DFT results

## Eu2 Li1 Mg1 in #123
r²SCAN+rVV10 results
volume: 32.3 Å³/atom

## potassium graphite (KC$_{8}$)
r2SCAN meta-GGA results
volume: 12.5 Å³/atom